Simulation summary

Formula & Space group & Case & Method & Remark & Result \\
\hline
Os (osmium) & No. 194 & (10$\bar{1}$0) facet, d$_{slab}$ = 7.1 Å & PBEsol & - & mean distance to the nearest neighbour 2.635 Å; distance between the film's outermost nuclei 5.247 Å; shortest distance between two atoms 2.631 Å \\
VOCl (vanadium(III) oxychloride) & - & neutral vacancy on the vanadium sublattice in a sheet, simulation box of 24 atoms & r2SCAN & - & density of states within about 0.4 eV of the Fermi level 0.412 states/eV per atom; spin polarisation near the Fermi level 99.97 %; net spin moment of the cell 11 μB; largest spin moment on one atom 1.259 μB \\
cuprite-type silver oxide & - & (111) facet, d$_{slab}$ = 5.4 Å & PBE+D3(BJ) & doubtful: it includes the strain energy of another functional's geometry & surface energy 0.74 J/m2 \\
Na$_{2}$MoO$_{4}$ (sodium molybdate) & No. 141 & substitutional nitrogen on the oxygen site, 1 in every 16 substituted & PBEsol & - & net spin moment of the cell 1 μB; largest spin moment on one atom 0.496 μB \\